Relaxed structures from a DFT study of CH adsorbed on Al/Co-terminated CoAl(110) precovered with 7.7 Al(CH3) per nm²

They can include metastable forms and reference structures, such as a clean host or a free molecule. Learned potentials proposed many of the starting structures, and made any amorphous part.

A slab (Al39C8Co32H22), relaxed in rev-vdW-DF2 with the first 32 atoms held:
101
Lattice="9.8332 0 0 -3.2777 9.2708 0 0 0 25" pbc="T T F"
Al 0 0 6
Co 2.458 0 6
Al 4.917 0 6
Co 7.375 0 6
Co -0.819 2.318 6
Al 1.639 2.318 6
Co 4.097 2.318 6
Al 6.555 2.318 6
Al -1.639 4.635 6
Co 0.819 4.635 6
Al 3.278 4.635 6
Co 5.736 4.635 6
Co -2.458 6.953 6
Al 0 6.953 6
Co 2.458 6.953 6
Al 4.917 6.953 6
Co 0.819 1.159 8.007
Al 3.278 1.159 8.007
Co 5.736 1.159 8.007
Al 8.194 1.159 8.007
Al 0 3.477 8.007
Co 2.458 3.477 8.007
Al 4.917 3.477 8.007
Co 7.375 3.477 8.007
Co -0.819 5.794 8.007
Al 1.639 5.794 8.007
Co 4.097 5.794 8.007
Al 6.555 5.794 8.007
Al -1.639 8.112 8.007
Co 0.819 8.112 8.007
Al 3.278 8.112 8.007
Co 5.736 8.112 8.007
Al 4.919 0 9.958
Al 9.831 0.002 10.014
Co -0.808 2.322 10.027
Al 1.65 2.309 10.019
Co 4.102 2.317 10.032
Al 6.565 2.333 9.997
Al -1.636 4.633 10.023
Co 0.819 4.622 10.025
Al 3.276 4.636 10.015
Co 5.731 4.638 10.023
Al -0.011 6.939 9.994
Co 2.46 6.964 10.032
Al 4.907 6.96 10.016
Co 7.369 6.956 10.021
Co -0.817 9.268 10.029
Co 4.088 9.265 10.033
Al 3.309 1.136 12.04
Co 5.726 1.143 12.021
Al 8.186 1.175 11.967
Al 0.02 3.463 12.022
Al 4.909 3.498 12.012
Al 1.618 5.799 11.965
Al 6.577 5.779 11.971
Al -1.664 8.114 12.003
Co 0.833 8.13 12.013
Co 0.841 1.149 12.113
Co 2.473 3.457 12.11
Co 7.376 3.474 12.121
Co -0.814 5.8 12.118
Co 4.083 5.813 12.093
Al 3.272 8.116 12.118
Co 5.712 8.113 12.095
C 1.659 9.254 13.268
Al 6.451 2.247 13.928
Al 0.013 7.105 13.921
Al 9.674 0.094 13.968
Al 1.764 2.227 13.996
Al -1.563 4.593 13.993
Al 3.118 4.756 13.963
Al 5.105 6.812 13.963
H 1.654 9.258 14.367
C 5.669 6.37 15.818
C -0.024 7.635 15.825
C 9.165 0.307 15.878
C 2.14 1.972 15.928
C 6.032 2.093 15.852
C -1.227 4.355 15.934
C 2.686 5.16 15.861
H 0.276 8.686 15.944
H 5.603 5.287 16.003
H 6.71 6.678 16.001
H 5.458 1.183 16.084
H -0.688 3.405 16.086
H 1.656 4.857 16.1
H 2.784 6.236 16.069
H 4.859 9.227 16.053
H 1.99 0.928 16.233
H 9.222 1.356 16.201
H 3.184 2.241 16.151
H 5.422 2.955 16.171
H -1.036 7.528 16.249
H -0.615 5.155 16.369
H 0.649 7.026 16.445
H 6.933 2.091 16.479
H 7.676 4.295 16.516
H 6.547 9 16.543
H 1.5 2.597 16.569
H 3.35 4.63 16.561
H 5.044 6.869 16.574

A slab (Al39C8Co32H22), relaxed in rev-vdW-DF2 with the first 32 atoms held:
101
Lattice="9.8332 0 0 -3.2777 9.2708 0 0 0 25" pbc="T T F"
Al 0 0 6
Co 2.458 0 6
Al 4.917 0 6
Co 7.375 0 6
Co -0.819 2.318 6
Al 1.639 2.318 6
Co 4.097 2.318 6
Al 6.555 2.318 6
Al -1.639 4.635 6
Co 0.819 4.635 6
Al 3.278 4.635 6
Co 5.736 4.635 6
Co -2.458 6.953 6
Al 0 6.953 6
Co 2.458 6.953 6
Al 4.917 6.953 6
Co 0.819 1.159 8.007
Al 3.278 1.159 8.007
Co 5.736 1.159 8.007
Al 8.194 1.159 8.007
Al 0 3.477 8.007
Co 2.458 3.477 8.007
Al 4.917 3.477 8.007
Co 7.375 3.477 8.007
Co -0.819 5.794 8.007
Al 1.639 5.794 8.007
Co 4.097 5.794 8.007
Al 6.555 5.794 8.007
Al -1.639 8.112 8.007
Co 0.819 8.112 8.007
Al 3.278 8.112 8.007
Co 5.736 8.112 8.007
Al 4.919 0 9.958
Al 9.831 0.002 10.015
Co -0.807 2.322 10.027
Al 1.65 2.309 10.019
Co 4.102 2.317 10.031
Al 6.565 2.333 9.997
Al -1.636 4.633 10.023
Co 0.819 4.622 10.025
Al 3.276 4.636 10.014
Co 5.731 4.638 10.023
Al -0.012 6.939 9.994
Co 2.46 6.964 10.032
Al 4.907 6.96 10.016
Co 7.369 6.956 10.021
Co -0.817 9.268 10.029
Co 4.088 9.266 10.033
Al 3.309 1.136 12.039
Co 5.726 1.143 12.02
Al 8.187 1.175 11.967
Al 0.02 3.464 12.023
Al 4.908 3.498 12.013
Al 1.618 5.799 11.964
Al 6.576 5.779 11.971
Al -1.664 8.114 12.003
Co 0.833 8.13 12.012
Co 0.841 1.15 12.113
Co 2.473 3.458 12.109
Co 7.376 3.474 12.121
Co -0.815 5.8 12.119
Co 4.083 5.813 12.093
Al 3.272 8.116 12.117
Co 5.712 8.113 12.095
C 1.661 9.253 13.267
Al 6.45 2.246 13.928
Al 0.014 7.106 13.922
Al 9.674 0.095 13.968
Al 1.766 2.227 13.995
Al -1.567 4.595 13.994
Al 3.116 4.757 13.963
Al 5.104 6.813 13.964
H 1.657 9.256 14.366
C 5.662 6.376 15.822
C -0.024 7.639 15.824
C 9.169 0.315 15.878
C 2.146 1.973 15.927
C 6.03 2.087 15.851
C -1.24 4.361 15.937
C 2.675 5.164 15.858
H 0.299 8.683 15.946
H 5.594 5.294 16.011
H 6.703 6.683 16.007
H 5.435 1.188 16.077
H 3.191 2.243 16.145
H -0.652 3.439 16.085
H 1.643 4.864 16.092
H 2.773 6.241 16.065
H 4.864 9.231 16.057
H 1.999 0.929 16.232
H 9.222 1.366 16.195
H 5.441 2.961 16.18
H -1.042 7.556 16.239
H -0.675 5.188 16.385
H 6.932 2.058 16.476
H 7.663 4.246 16.508
H 0.628 7.015 16.452
H 6.555 9.014 16.545
H 1.508 2.597 16.57
H 3.334 4.635 16.562
H 5.036 6.878 16.574

A slab (Al39C8Co32H22), relaxed in rev-vdW-DF2 with the first 32 atoms held:
101
Lattice="9.8332 0 0 -3.2777 9.2708 0 0 0 25" pbc="T T F"
Al 0 0 6
Co 2.458 0 6
Al 4.917 0 6
Co 7.375 0 6
Co -0.819 2.318 6
Al 1.639 2.318 6
Co 4.097 2.318 6
Al 6.555 2.318 6
Al -1.639 4.635 6
Co 0.819 4.635 6
Al 3.278 4.635 6
Co 5.736 4.635 6
Co -2.458 6.953 6
Al 0 6.953 6
Co 2.458 6.953 6
Al 4.917 6.953 6
Co 0.819 1.159 8.007
Al 3.278 1.159 8.007
Co 5.736 1.159 8.007
Al 8.194 1.159 8.007
Al 0 3.477 8.007
Co 2.458 3.477 8.007
Al 4.917 3.477 8.007
Co 7.375 3.477 8.007
Co -0.819 5.794 8.007
Al 1.639 5.794 8.007
Co 4.097 5.794 8.007
Al 6.555 5.794 8.007
Al -1.639 8.112 8.007
Co 0.819 8.112 8.007
Al 3.278 8.112 8.007
Co 5.736 8.112 8.007
Al 4.919 0 9.958
Al 9.831 0.002 10.015
Co -0.808 2.322 10.027
Al 1.65 2.309 10.019
Co 4.102 2.317 10.031
Al 6.565 2.333 9.996
Al -1.636 4.633 10.023
Co 0.818 4.622 10.025
Al 3.276 4.636 10.014
Co 5.731 4.638 10.023
Al -0.012 6.939 9.994
Co 2.46 6.964 10.032
Al 4.906 6.96 10.016
Co 7.369 6.956 10.021
Co -0.817 9.268 10.029
Co 4.088 9.266 10.033
Al 3.309 1.136 12.039
Co 5.726 1.143 12.02
Al 8.186 1.175 11.968
Al 0.02 3.464 12.023
Al 4.908 3.498 12.013
Al 1.617 5.799 11.964
Al 6.576 5.78 11.971
Al -1.664 8.114 12.003
Co 0.833 8.129 12.012
Co 0.841 1.15 12.113
Co 2.473 3.457 12.109
Co 7.376 3.474 12.121
Co -0.815 5.8 12.119
Co 4.083 5.813 12.093
Al 3.271 8.116 12.117
Co 5.712 8.113 12.096
C 1.659 9.254 13.266
Al 6.45 2.246 13.927
Al 0.014 7.105 13.922
Al 9.675 0.095 13.968
Al 1.766 2.226 13.995
Al -1.567 4.595 13.994
Al 3.116 4.756 13.963
Al 5.103 6.813 13.964
H 1.655 9.258 14.365
C 5.658 6.377 15.823
C -0.024 7.635 15.825
C 9.173 0.315 15.879
C 2.15 1.969 15.925
C 6.03 2.088 15.851
C -1.244 4.361 15.937
C 2.674 5.159 15.859
H 5.591 5.295 16.012
H 6.698 6.686 16.011
H 0.314 8.673 15.953
H 5.437 1.188 16.077
H 3.19 2.249 16.147
H -0.669 3.432 16.09
H 1.645 4.852 16.094
H 2.766 6.236 16.067
H 4.869 9.23 16.06
H 2.014 0.921 16.224
H 9.225 1.366 16.194
H 5.439 2.961 16.178
H -1.045 7.566 16.235
H -0.671 5.182 16.385
H 6.932 2.061 16.477
H 7.655 4.258 16.507
H 0.617 6.999 16.454
H 6.561 9.015 16.545
H 1.503 2.581 16.571
H 3.338 4.633 16.562
H 5.029 6.878 16.573
